First-principles data

* C4H5BrN2O (space group P-1), at 3 GPa: r²SCAN+D4 (remark: doubtful) CBM effective mass 2.28 m0
* Sr9Te2SeC9 (space group P-62m): rSCAN CBM effective mass 1.24 m0
* BaCdAsF (space group P4/nmm, no. 129), +1.5% [001] uniaxial strain: DFT-LDA CBM effective mass 0.24 m0
* Sb2S3 (space group P2_1/m, no. 11): r²SCAN+D4 CBM effective mass 0.32 m0
* YBO3 (space group R-3c, no. 167): rSCAN CBM effective mass 1.13 m0
* Ba2SrSn3O9 (space group P4/mmm): SCAN CBM effective mass 0.20 m0
* B4P3As (space group P3m1): GLLB-SC (remark: doubtful) CBM effective mass 0.32 m0
* BaMgF4 (space group Cmcm), +2% uniaxial strain along [010]: DFT-LDA CBM effective mass 0.50 m0
* CsRbSn2O3 (space group R-3m, no. 166), +1.2% shear deformation between [1-100] and [0001]: DFT-LDA CBM effective mass 0.23 m0
* KMg4PAs2 (space group P4/mmm, no. 123): r2SCAN meta-GGA CBM effective mass 0.40 m0
* As2SSe2 (space group C2/m), at 1 GPa: r²SCAN+D3(BJ) CBM effective mass 0.16 m0
* C7H11NO5 (space group P-1, no. 2): r²SCAN+D3(BJ) (remark: doubtful) CBM effective mass 7.01 m0
* C4H4GaI3N2 (space group P-1, no. 2): HSE06+D3(BJ) (remark: doubtful) CBM effective mass 5.05 m0
* chalcopyrite CuAlTe2, (001) in-plane biaxial strain of -1.5%: HSE06 hybrid DFT CBM effective mass 0.15 m0
* FeGa3 (space group P42/mnm), +6.75% shear strain between [100] and [001]: GLLB-SC CBM effective mass 1.21 m0
* Pb2GeO4 (space group P21/c): DFT (PBEsol) CBM effective mass 0.76 m0